Computed values

crystal, space group, case, method, remark, N(E) within ~0.4 eV of E_F [states/eV per atom]
Ba3TaHf2O9, "P4/mmm, No. 123", -, PBEsol, doubtful, 0.148
TaWMo2Se8, "P-6m2, No. 187", under biaxial strain of -1.5% in the (11-20) plane, LDA, -, 0.203